Calculated properties

Within GGA-PBEsol, ordered In₀.₇₅Al₀.₂₅As (P3m1, No. 156) is found to have a lowest Γ-point phonon frequency excluding acoustic modes (imaginary reported as negative) of 35.50 cm⁻¹. Sn₃SSe₅ (P3m1, No. 156) (at 2 GPa) was studied in r²SCAN+D3(BJ), where its lattice constant a equals 3.768 Å, its c-axis length equals 17.75 Å, its density equals 5.958 g cm⁻³, its mean nearest-neighbor separation equals 2.668 Å and its ⟨d⟩ from the Sn site to its 6 NNs equals 2.673 Å. Within GGA-PBEsol, ScSn₂ (Cmcm, No. 63) is found to have a volume per atom of 22.8 A^3/atom. Ba₃SrSbBr₅ (Imm2, No. 44) was studied in GGA-PBEsol, where its ε_s equals 9.4.